When cubic NaBr(100) on top of hexagonal BN(0001) is calculated with r²SCAN+rVV10, the ideal work of separation is 0.232 J/m², the shortest interatomic distance across the interface is 3.50 Å and the interfacial dipole shift is 0.225 eV.